Computed values

DFT-PBEsol gives half-Heusler HfPtPb (F-43m) a bulk elastic modulus of 141 GPa.

HSE12s gives ZnCoSe2 (P-4m2) a magnetic moment of 0.00 μB per atom.